Calculated properties

[PET-MAD corrected by r2SCAN] t-lanthanum vanadate, temperature: 1200: CTE anisotropy Δα (max − min over a, b and c) between 300 K and 1200 K, from MD using a DFT-corrected force field = 7.6 ppm/K, magnitude of the average coefficient of linear thermal expansion between 300 and 1200 K = 5.6 ppm/K
[PET-MAD corrected by r2SCAN] zircon-type ScVO4 in I41/amd, temperature: 1200: CTE anisotropy Δα (max − min over a, b and c) between 300 K and 1200 K, from MD using a DFT-corrected force field = 7.4 ppm/K, magnitude of the average coefficient of linear thermal expansion between 300 and 1200 K = 8.6 ppm/K